Computed values

[HSE06] SrMgAu2Ga2 [P-3m1]: DOS near E_F (about ±0.2 eV) = 0.284 states/eV per atom
[PBEsol] Hf2Nb2In [#139], In-site Ag, substitution level 1/5: DOS near E_F (about ±0.4 eV) = 0.898 states/eV per atom
[SG4] ScRu2Ge2 [#139]: DOS near E_F (about ±0.4 eV) = 0.569 states/eV per atom
[MACE-MPA-0 (machine-learned potential)] TiV8Mo3 [#156], vanadium-site Ta (site 1 of 4), substitution level 1/24: substitution energy = 0.62 eV
[optB88-vdW] Ba4PI5 [#12]: computed E_g (direct) = 2.010 eV
[HSE06] MgLaPd2 [R-3m], neutral La vacancy, 64-atom cell, from the pure elements (remark: doubtful: it includes the strain energy of another functional's geometry): defect formation enthalpy ΔH_f = 3.82 eV
[r2SCAN+SOC] TlGeSbBr6 [#149], (11-20) face, 7.1 Å thick film (remark: doubtful: it includes the strain energy of another functional's geometry): E_surf = 0.08 J m-2
[r2SCAN+rVV10] Zr6CrN7 [#166], neutral Cr-on-Zr antisite defect (site 3 of 3), 42-atom supercell, elemental reference states (remark: doubtful: it includes the strain energy of another functional's geometry): defect formation enthalpy ΔH_f = 3.04 eV
[r2SCAN] Sn3PtS3Se5 [#156], Pt-site Bi, substitution level 1/4 (remark: doubtful: the moment doesn't fit the electron count, so bands are partly filled on this k-mesh): total spin moment per cell = 0.778 Bohr magnetons, maximum spin magnetic moment on a single atom = 0.098 Bohr magnetons
[r2SCAN] Ca2AgAl7 [#99], neutral C interstitial defect, 40-atom supercell, elemental reference states: defect formation enthalpy ΔH_f = 2.28 eV
[PBEsol] Ta5Ru [P4/mmm], (110) surface, 11.3 Å film: DOS near E_F (about ±0.2 eV) = 0.945 states/eV per atom
[PBEsol] PdZn3 [Pm-3m], (111) surface, 4.4 Å film: E_surf = 1.07 J m-2